Simulation summary

r²SCAN run on alpha-Zr, dilute Sr impurity finished: solution energy of Sr on the Zr site = 1.95 eV, Zr-site substitutional solution enthalpy of Sr at solute saturation = 1.95 eV, ΔV per Sr-for-Zr substitution = 11.2 Å^3, Sr–vacancy binding energy for Sr on the Zr site = 0.54 eV